{"formula": "NbPt₂", "sg": "I4/mmm", "case": "(1 1 0) slab, 7.2 Å thick", "xc": "r2SCAN", "specific surface energy [J/m2]": 1.79}
{"formula": "BeCd₄Se₂S₃", "sg": "C2", "xc": "WC", "remark": "doubtful: it includes the strain energy of another functional's geometry", "excess enthalpy over a mechanical mixture of I4̄ BeCd₄Se₅ and I4̄ BeCd₄S₅ [meV atom⁻¹]": 4.263}
{"formula": "Ti₆VMoC₄", "sg": "R3m", "case": "neutral vanadium self-interstitial, relative to the pure elements, supercell of 24 atoms", "xc": "HSE06", "remark": "doubtful: it includes the strain energy of another functional's geometry", "E_f [eV]": 3.83}
{"formula": "BaSr₂Cu", "sg": "R3m", "case": "Sc incorporated on the Sr sublattice (site 1 of 2), 1/14 substitution", "xc": "HSEsol", "DOS near EF (about ±0.4 eV) [states/eV per atom]": 0.902}
{"formula": "ordered CdSe₀.₆Te₀.₄", "sg": "I4̄m2", "case": "(1 0 0) slab, 8.8 Å thick", "xc": "HISS", "electron affinity [eV]": 3.87}
{"formula": "ordered ZnS₀.₁₂₅Te₀.₈₇₅", "sg": "R3m", "case": "neutral Te vacancy (site 6 of 7), relative to the pure elements, supercell of 48 atoms", "xc": "r2SCAN", "remark": "doubtful: the cells may differ in a second way, such as a distortion that only some of them made, so their differences needn't come from the stated change", "E_f [eV]": 3.31}
{"formula": "MgHgZn2Te4", "sg": "R3m", "case": "neutral Zn vacancy (site 2 of 2), 32-atom cell, from the pure elements", "xc": "PET-OMat-S (machine-learned potential)", "E_f [eV]": 1.99}
{"formula": "La₂Pt₂Ga₃Ge₃", "sg": "C2", "xc": "SevenNet-l3i5 (machine-learned potential)", "average volume per atom [A^3/atom]": 20.7}
{"formula": "In2S", "sg": "P31m", "case": "(10-10) surface, 22.8 Å film", "xc": "r2SCAN", "average nearest-neighbor distance [angstrom]": 2.697, "height difference between the highest and lowest nuclei in the film [angstrom]": 22.17, "separation of the closest pair of atoms [angstrom]": 2.587}
{"formula": "Sc₁₀Bi₃Sb₅Te₂", "sg": "Amm2", "xc": "PET-OMat-S (machine-learned potential)", "G_Hill [GPa]": 30.63, "Hill Young's modulus EH [GPa]": 78.64, "maximum phonon frequency at Γ (simulation cell) [cm⁻¹]": 201.0, "excess enthalpy over a mechanical mixture of I4/mmm Sc₅Bi₄Te and I4/mmm Sc₅Sb₄Te [meV atom⁻¹]": 2.576, "Hill-averaged Poisson ratio": 0.284, "aggregate compressional wave velocity VP [km/s]": 4.058}
{"formula": "CaSnGe₃O₉", "sg": "C2", "xc": "MACE-MPA-0 (machine-learned potential)", "average volume per atom [A^3/atom]": 13.4}
{"formula": "spinel ZnGa₂O₄", "sg": "Fd3̄m", "case": "W incorporated on the Zn sublattice, 1/4 substitution", "xc": "r2SCAN", "substitution energy [eV]": 6.10}
{"formula": "GdNiO3", "sg": "Pnma", "case": "(100) surface, 10.9 Å film", "xc": "HISS", "magnetic moment per atom [μB per atom]": 1.60}
{"formula": "Ti₃Ta₂NbRu₆", "sg": "P4mm", "case": "neutral Ru-on-Ti antisite defect (site 3 of 3), relative to the pure elements, supercell of 24 atoms", "xc": "LDA", "remark": "doubtful: it includes the strain energy of another functional's geometry", "E_f [eV]": 2.42}
{"formula": "TaNb₂Mn₃", "sg": "P4/mmm", "case": "(1 1 0) slab, 8.6 Å thick", "xc": "PBEsol", "computed Eg [eV]": 0.00}
{"formula": "ZnAlAsSe", "sg": "R3m", "case": "P incorporated on the Se sublattice, 1/7 substitution", "xc": "HSE06", "computed maximum bandgap in the neighbourhood of the Fermi energy [eV]": 2.452, "computed E_LUMO − E_HOMO [eV]": 0.000}
{"formula": "paratellurite (TeO₂)", "case": "Ir incorporated on the Te sublattice, 1/8 substitution", "xc": "rev-vdW-DF2", "net μ_spin per cell [μ_B]": 1, "largest on-site spin moment [μ_B]": 0.582}
{"formula": "BaSrCu", "sg": "P1", "case": "Au incorporated on the Cu sublattice (site 2 of 2), 1/12 substitution", "xc": "HSE06", "remark": "doubtful: it includes the strain energy of another functional's geometry", "substitution energy [eV]": -1.33}
{"formula": "γ-MnO₂", "sg": "C2/m", "case": "(0 0 1) slab, 19.6 Å thick", "experimental value": "MnO2 (β, P42/mnm): electron affinity = 5.29 eV (pyrolytic, high vacuum after heat treatment)", "xc": "PBEsol", "remark": "not the ground state", "electron affinity [eV]": 6.66}
{"formula": "CoNi₂", "case": "(001) film, ~10 Å thick, outermost Ni replaced by Ru", "xc": "PBEsol", "magnetic moment per atom [μB per atom]": 1.16}
{"formula": "Mg4Pd3", "sg": "R-3", "case": "neutral H interstitial, 28-atom cell, Pd-rich", "xc": "HSE06", "remark": "doubtful: it includes the strain energy of another functional's geometry", "E_f [eV]": 0.08}
{"formula": "monoclinic TaTe₂", "sg": "C2/m", "case": "Sn incorporated on the Te sublattice (site 1 of 3), dopant: Sn, 8.33%", "xc": "HSE06+D3(BJ)", "DOS near EF (about ±0.4 eV) [states/eV per atom]": 0.338}
{"formula": "Zn8SSe7", "sg": "R3m", "case": "neutral Se vacancy (site 5 of 7), 48-atom cell", "xc": "HSE06", "avg. 1NN radial relaxation around the defect (+ outward, − inward) [angstrom]": -0.290, "maximum atomic displacement in the host lattice [angstrom]": 0.604}
{"formula": "Au₇Bi", "sg": "Fm3̄m", "case": "neutral H at an interstitial site, cell size N_atoms = 32", "xc": "MS-B86bl", "DOS near EF (about ±0.4 eV) [states/eV per atom]": 0.324}
{"formula": "RhSnTe", "sg": "P2₁/c", "xc": "PBEsol", "average volume per atom [A^3/atom]": 22.0}
{"formula": "Pb2FeNbO6", "sg": "I4/mmm", "case": "Bi substituting for Pb, 1 in 6", "xc": "PBEsol", "remark": "not the ground state", "DOS near EF (about ±0.4 eV) [states/eV per atom]": 0.213, "DOS spin polarization near EF [%]": -72.78, "net μ_spin per cell [μ_B]": 14, "largest on-site spin moment [μ_B]": 3.782}
{"formula": "LaMnRuP₂", "sg": "I4̄m2", "case": "(1 0 0) slab, 4.0 Å thick", "xc": "r2SCAN", "remark": "doubtful: it includes the strain energy of another functional's geometry", "specific surface energy [J/m2]": 1.55}
{"formula": "PuNTe", "sg": "P4/nmm", "case": "Sb substituting for Te, 25% Sb", "xc": "rVV10", "DOS near EF (about ±0.4 eV) [states/eV per atom]": 1.437, "DOS spin polarization near EF [%]": 77.08, "net μ_spin per cell [μ_B]": 16.34, "largest on-site spin moment [μ_B]": 3.764}
{"formula": "YInSe3", "sg": "P21/m", "case": "(010) surface, 4.1 Å film", "xc": "HSE12", "computed Eg [eV]": 2.86}
{"formula": "Na₂CoS₂", "sg": "Ibam", "xc": "PBEsol+DMFT", "largest paramagnetic-state d-shell local moment at long times [μ_B]": 1.812, "largest instantaneous d-electron local moment [μ_B]": 2.064}
{"formula": "HfZrBi", "sg": "I4mm", "case": "(110) surface, 10.6 Å film", "xc": "r2SCAN+SOC", "E_vac − EF [eV]": 3.77}
{"formula": "PtPdCuSn", "sg": "I-4m2", "case": "Ga substituting for Pt, 1 in 8", "xc": "HSE06", "DOS near EF (about ±0.4 eV) [states/eV per atom]": 0.316}